{"compound": "orthorhombic BaAl4", "space_group": "#71", "system": "neutral Al-site vacancy (V(Al)) (4-fold site), (100) biaxial strain ε = -3%, 25-atom cell, Ba-rich limit", "method": "DFT-PBE", "formation energy E_f [eV]": 0.7}
{"compound": "MoAsBr", "space_group": "R3m", "system": "sheet, 4 layers", "method": "PBE+D3(BJ)", "remark": "doubtful", "work function [eV]": 5.7}
{"compound": "rhombohedral Sc2InAlO6", "space_group": "#146", "system": "substitutional Sn on the Al site (Sn(Al)), sublattice concentration 1/4", "method": "DFT (LDA)", "calculated largest spacing between adjacent energy levels near the Fermi level [eV]": 3.223, "calculated HOMO-LUMO energy gap ΔEHL [eV]": 0.000}
{"compound": "trigonal BaSi2", "space_group": "P-3m1", "system": "(11-20) surface, 12.2 Å film", "method": "DFT-PBE", "γ_surf [J m-2]": 0.4}
{"compound": "CuAu-ordered AgInSe2", "space_group": "#115", "measured": "AgInSe2 (chalcopyrite, I-42d): band gap = 1.24 eV", "method": "DFT-PBE", "calculated band gap [eV]": 0.0}
{"compound": "monoclinic W3MoS6Se2", "space_group": "#8", "system": "2D form, 1-layer slab", "method": "PBE+D3(BJ)", "cleavage energy Ecl [J m-2]": 0.6}
{"compound": "orthorhombic LaAlO3", "space_group": "#74", "system": "neutral O-site vacancy (V(O)) (site 1 of 2), 40 atoms per supercell, pure elements as reference", "method": "DFT-r2SCAN", "remark": "doubtful: it includes the strain energy of another functional's geometry", "formation energy E_f [eV]": 6.9}
{"compound": "Sr2HfSnO6", "space_group": "C2/m", "system": "F substituting for O (3-fold site), 4.17% F", "method": "WC", "calculated largest spacing between adjacent energy levels near the Fermi level [eV]": 2.854, "calculated HOMO-LUMO energy gap ΔEHL [eV]": 0.000}